Computed values

SiTe2 (Ibam, orthorhombic), under biaxial strain of +1.5% in the (001) plane by HSE06+D3(BJ) -> theoretical band-gap energy 0.43 eV
IrLiRb2I4Br2 (C2/m, monoclinic) by GW (G0W0 from PBE) -> theoretical band-gap energy 2.94 eV
AlGeTe3 (P-31m, trigonal) by DFT (LDA) -> theoretical band-gap energy 0.77 eV
Lu6TeO12 (R-3, rhombohedral), keeping the Y6TeO12 lattice by DFT-HSE06 -> theoretical band-gap energy 4.57 eV
hexagonal SnMn3 (P63/mmc, hexagonal) by WC -> theoretical band-gap energy 0.00 eV [measured: band gap 0 eV (a metal, no gap)]
Hg6S3SeTe2 (C2/m, monoclinic) by DFT (LDA) -> theoretical band-gap energy 0.00 eV
C2Cl4S2 (P21/c, monoclinic), at 6 gigapascals by GW (G0W0 from HSE06) -> theoretical band-gap energy 5.03 eV
In2S2BrI (Pmm2, orthorhombic) by r2SCAN0 -> theoretical band-gap energy 3.28 eV
Ga2Al3P2Sb3 (R3m) by DFT (LDA) -> theoretical band-gap energy 0.27 eV
HfZr3CN3 (Amm2, orthorhombic), keeping the Zr3NbCN3 lattice by DFT (LDA) -> theoretical band-gap energy 0.00 eV
SnMgO2 (I4mm, tetragonal), under biaxial strain of +0.5% in the (100) plane by HSE06+D3 -> theoretical band-gap energy 2.95 eV
RuCo3Ni2 (P3m1) by DFT-HSE06 -> theoretical band-gap energy 0.00 eV